According to r²SCAN molecular dynamics, the recoil ejection of OH from the surface of Si0.5Ge0.5(100), with OH on each dimer's Si and H on its Ge, on alternate sides of the row (kick along the outward normal to the group OH as a whole, which has 1 O-Si bond to the surface and whose O lies 0.57 Å below the highest atom, 1.22 nm² cell at 0 K, one trajectory after a recoil of 5.792 eV) has a surface-normal KE of OH at 6.97 fs of 4.23 eV, a surface-normal KE of OH at 15.38 fs of 2.49 eV, a surface-normal KE of OH at 25.88 fs of 1.38 eV, a surface-normal KE of OH at 40.88 fs of 0.78 eV and a surface-normal KE of OH at 58.88 fs of 0.50 eV.
At the r²SCAN molecular dynamics level, the recoil ejection of OH from the surface of hydroxylated α-Al2O3(0001), with 15.3 bridging OH per nm² (individual trajectory after a 8.56 eV surface-normal kick toward the vacuum on OH as a whole, linked to the slab by 2 O–Al bonds, its O located 0.86 Å below the uppermost atom, 1.37 nm² cell at 0 K) (remark: the fragment may still share charge with the slab where its flight was stopped) shows a surface-normal KE of OH at 49.03 fs of 2.61 eV and a surface-normal KE of OH at 57.86 fs of 2.26 eV.